bare (110) face of tungsten, H2O adsorbed on a full inhibitor layer of butyl(dimethylamino)dimethylsilane (bound by SiMe2(nBu)(NMe2) → SiC8H20N* + ½ H2; 2.0 per nm²), 1.48 nm² cell
functional: r²SCAN+rVV10
minimum adsorbate–surface H–H distance: 2.02 Å
adsorbate net charge from Bader analysis: -0.05 e